Computed values

DFT (r2SCAN) predicts that an O atom (bonded to 2 In and 1 Ga; to 1 In and 2 Ga without the defect; 3.20 Å from the defect) at an O vacancy (charge 0; the missing O was bonded to 1 In, 1 Ga and 2 Zn; nearest metals Zn at 1.5 Å, Ga at 2.0 Å, Zn at 2.3 Å, In at 2.9 Å and Ga at 3.3 Å) in amorphous InGaZnO4 (remark: not checked against measurements; a learned potential made the glass; with the core hole its sign may differ) has a ΔE_B(O 1s, initial state) with respect to the pristine-film O average of -0.51 eV and an initial-state O 1s core-level shift (CLS) from the same atom's binding energy in the pristine structure of -0.23 eV.